Computed values

r²SCAN run on monoclinic Nb₅C₂ [C2/c, No. 15], (111̄) surface finished: surface formation energy = 2.60 J m⁻²